We ran transition-state theory on RPBE//r2SCAN+rVV10 on the ligand transfer O* + NbF5 → O-NbF4* + F*, which hands F to a top Si atom (originally bonded to 4 O) on amorphous SiO2 containing 1.4 free OH per nm² (surface area of 1.45 nm² per cell) (remark: not checked against measurements; a lower path may exist; one patch of a glass that a learned potential made; the site is in a strained three-membered ring; the surface is metastable, as it has a lower form) and found that its common logarithm of the reaction frequency per free site in s⁻¹ at 150 °C, gas supplied at 1 Torr is -18.5, its common logarithm of the reaction frequency per free site in s⁻¹ at 250 °C, gas supplied at 1 Torr is -15.3 and its common logarithm of the reaction frequency per free site in s⁻¹ at 350 °C, gas supplied at 1 Torr is -13.0.